DFT results

| formula | symmetry | method | result |
|---|---|---|---|
| Ti2VSe4 | C2/m | DFT-r2SCAN | formation enthalpy -1.3 eV per atom |
| ZrTi2AuC | #123 | DFT-r2SCAN | L* value 77; a* (CIELAB colour) -1; b* value 0.00; CIELAB chroma C* 1 |
| PdPtCuSn | #216 | DFT-r2SCAN | formation enthalpy -0.4 eV per atom |
| NaAcSe2 | #166 | r2SCAN+rVV10 | density of states effective mass for electrons 1.3 m0; effective density of states in the conduction band at 300 K 3.6e+19 per cm³; energy separation between the two lowest conduction bands 2.04 eV; effective mass of a hole (m*_h) 1.4 m0; hole density-of-states effective mass 4.1 m0; valence-band effective DOS at 300 K 2e+20 per cm³ |
| Ba2MnSi2O7 | #15 | r2SCAN+U | stiffness matrix element C11 140 GPa; stiffness matrix element C12 49.7 GPa; stiffness matrix element C13 66.1 GPa; stiffness matrix element C22 120 GPa; stiffness matrix element C23 50.4 GPa; stiffness matrix element C33 129 GPa |
| SrZn4 | Cmcm | DFT-r2SCAN | stiffness matrix element C11 77.8 GPa; stiffness matrix element C12 47.7 GPa; stiffness matrix element C13 43.3 GPa; stiffness matrix element C22 75.6 GPa; stiffness matrix element C23 45.7 GPa; stiffness matrix element C33 73.1 GPa |
| C15H16Cl4S2Sn | C2/c | DFT-HSE06 | theoretical band gap 2.5 eV |
| Y3Rh7Pd2 | #166 | DFT-r2SCAN | real part of the dielectric constant at a wavelength of 633 nm -10; imaginary part of the dielectric function at 633 nm 26 |